First-principles data

r2SCAN+rVV10 gives a neutral C atom on Si's site in clean Si(001)-2×1, strained by −3.0% in its plane (2.22 nm² cell) a Hirshfeld charge of the C atom (in the top atomic layer) of -0.32 e, a Hirshfeld charge of the C atom (in the second atomic layer) of -0.28 e, a Hirshfeld charge of the C atom (in the third atomic layer (between the dimer rows)) of -0.26 e, a Hirshfeld charge of the C atom (in the fourth atomic layer (between the dimer rows)) of -0.26 e, a Hirshfeld charge of the C atom (in the fourth atomic layer (under a dimer row)) of -0.27 e and a Hirshfeld charge of the C atom (in the sixth atomic layer) of -0.26 e.